Within HSE, an oxygen vacancy in BaPd(PO4)2 [C2/m, #12] (Wyckoff site 4i, x = 0.32, y = 0, z = 0.88) (remark: further charges may be stable) is found to have a (1+/0) CTL above the VBM of 1.73 eV and a (1+/0) CTL below the CBM of 0.88 eV.
Within r²SCAN with HSE06 band edges, La on Ba's site in Ba3(BO3)P [P63/mmc] (site 2b at 0 0 0.25) (remark: further charges may be stable) is found to have a (1+/0) CTL above the VBM of 2.21 eV.
Nickel substituting for magnesium in MgSb2O4 [P42/mbc, #135] was studied in r²SCAN with HSE06 band edges, where its (1+/0) CTL above the VBM equals 0.75 eV.
S vacancy in Sc2TeS2 [Immm] was studied in HSE (remark: further charges may be stable), where its (2+/1+) CTL above the VBM equals 1.01 eV, its (2+/1+) CTL below the CBM equals 0.52 eV, its (1+/0) CTL above the VBM equals 1.34 eV and its (1+/0) CTL below the CBM equals 0.18 eV.
Interstitial oxygen in Ba2MgB6O12 [R-3, #148] was studied in r²SCAN with HSE06 band edges (remark: further charges may be stable), where its (2+/1+) CTL above the VBM equals 0.05 eV, its (0/2−) CTL above the VBM equals 2.80 eV and its (0/2−) CTL below the CBM equals 4.40 eV.
Nitrogen substituting for oxygen paired with an oxygen vacancy in rhombohedral lanthanum aluminate [R-3c, #167] was studied in HSE, where its (0/1−) CTL above the VBM equals 4.10 eV and its (0/1−) CTL below the CBM equals 1.36 eV.
Within HSE, nitrogen substituting for oxygen in Cd5OS4 [I-4m2, #119] is found to have a (0/1−) CTL above the VBM of 1.60 eV and a (0/1−) CTL below the CBM of 0.14 eV.
Iron substituting for magnesium in barium magnesium fluoride [Cmc21, #36] was studied in HSE, where its (2+/1+) CTL above the VBM equals 0.35 eV, its (2+/1+) CTL below the CBM equals 8.97 eV, its (1+/0) CTL above the VBM equals 4.59 eV, its (1+/0) CTL below the CBM equals 4.72 eV, its (0/1−) CTL above the VBM equals 8.49 eV and its (0/1−) CTL below the CBM equals 0.82 eV.